r2SCAN+rVV10 predicts that Cl6MgSr2 (P2_1/c, no. 14) has an effective mass of holes in the [10−1] direction of 1.3 m_e, a b-axis hole mass mh,b of 4.5 m_e and a hole mass 20° off the bc-plane normal of 5.2 m_e.

r2SCAN+rVV10 gives Bi2Cs3K2Rb (P3m1, no. 156) a hole eff. mass (ab plane) of 2.0 m_e and a hole mass parallel to the c-axis of 2.5 m_e.

r2SCAN+rVV10 gives I4PbRa (C2/m, no. 12) a b-axis hole mass mh,b of 1.2 m_e, a hole band mass in a direction inclined at 11° to [100] of 1.3 m_e and a hole effective mass at 11° from the normal to the ab plane of 4.3 m_e.

r2SCAN+U predicts that CoLi4O4 (P-1, no. 2) has a hole band mass in a direction inclined at 5° to [100] of 2.9 m_e, a hole effective mass at 6° from the normal to the ab plane of 18 m_e and a hole effective mass at 15° from the normal to the ac plane of 35 m_e.

r2SCAN+rVV10 gives Br6CdIn2Pb (P4mm, no. 99) a hole eff. mass (ab plane) of 1.5 m_e and a hole mass parallel to the c-axis of 0.54 m_e.

r2SCAN predicts that Hf2N2O (P1, no. 1) has an effective hole mass 4° away from the [101] direction of 1.1 m_e, an effective hole mass 11° away from the [011] direction of 2.8 m_e and an effective hole mass 11° away from the [110] direction of 5.0 m_e.

r2SCAN gives LaMgNO (Pmc2_1, no. 26) a hole mass parallel to the c-axis of 0.38 m_e, a hole eff. mass (a direction) of 9.0 m_e and a b-axis hole mass mh,b of 28 m_e.

r2SCAN gives CaRuO4 (Pbcn) a hole mass parallel to the c-axis of 2.1 m_e, a hole eff. mass (a direction) of 12 m_e and a b-axis hole mass mh,b of 13 m_e.

r2SCAN gives Ba2Ga2MgP4 (C2/m, no. 12) a hole eff. mass (9° from c) of 0.27 m_e, a hole mass 9° off the bc-plane normal of 3.2 m_e and a b-axis hole mass mh,b of 4.8 m_e.

r2SCAN+U gives O12P3SnTiZn (R3c, no. 161) a hole eff. mass (ab plane) of 45 m_e and a hole mass parallel to the c-axis of 37 m_e.

r2SCAN gives Ba5Ir2O10 (C222_1, no. 20) a b-axis hole mass mh,b of 11 m_e, a hole eff. mass (a direction) of 14 m_e and a hole mass parallel to the c-axis of 31 m_e.

r2SCAN predicts that GdLu7O12 (I212121) has a b-axis hole mass mh,b of 3.3 m_e, a hole mass parallel to the c-axis of 4.1 m_e and a hole eff. mass (a direction) of 4.6 m_e.

r2SCAN predicts that AgPO3 (silver(I) metaphosphate) (P2_1/c, no. 14) has a b-axis hole mass mh,b of 4.6 m_e and a hole mass 29° off the bc-plane normal of 12 m_e.

r2SCAN+rVV10 predicts that Ac2NpRb2S6 (C2/m, no. 12) has a b-axis hole mass mh,b of 3.1 m_e and a hole eff. mass (a direction) of 5.4 m_e.

r2SCAN predicts that AsLi2NaO4 (Pmn2_1, no. 31) has a b-axis hole mass mh,b of 4.6 m_e, a hole eff. mass (a direction) of 5.7 m_e and a hole mass parallel to the c-axis of 10 m_e.

r2SCAN gives CsF6GaTl2 (R-3m, no. 166) a hole eff. mass (ab plane) of 1.8 m_e.

r2SCAN predicts that CoIr3K4S8 (R-3m, no. 166) has a hole eff. mass (ab plane) of 1.3 m_e and a hole mass parallel to the c-axis of 2.1 m_e.

r2SCAN predicts that CrCs2O12Te3 (R-3m, no. 166) has a hole eff. mass (ab plane) of 5.3 m_e and a hole mass parallel to the c-axis of 3.9 m_e.

r2SCAN+rVV10 predicts that S6Tl3Tm2Y (C2/m, no. 12) has a hole effective mass perpendicular to the ab plane of 0.19 m_e, a b-axis hole mass mh,b of 0.64 m_e and a hole eff. mass (a direction) of 0.64 m_e.

r2SCAN+rVV10 predicts that CaH2SnSr2 (Cmcm, no. 63) has a hole eff. mass (a direction) of 0.63 m_e, a b-axis hole mass mh,b of 1.9 m_e and a hole mass parallel to the c-axis of 2.7 m_e.

r2SCAN+rVV10 predicts that C8H8Ag2N6O7S (Cc, no. 9) has an effective hole mass 20° away from the [101] direction of 26 m_e.

r2SCAN predicts that GaMo2O8Tl (P-3m1, no. 164) has a hole eff. mass (ab plane) of 8.7 m_e and a hole mass parallel to the c-axis of 1.2 m_e.

r2SCAN predicts that AuBi2O8Pu (P-1, no. 2) has a mh* (23° from b) of 1.1 m_e, an effective hole mass 15° away from the [1−1−1] direction of 1.6 m_e and a hole mass 23° off the bc-plane normal of 3.8 m_e.

r2SCAN gives GdNaP2S6 (P-1, no. 2) an effective hole mass 4° away from the [11−1] direction of 1.1 m_e, an effective hole mass 17° away from the [101] direction of 2.7 m_e and an effective hole mass 16° away from the [1−10] direction of 9.6 m_e.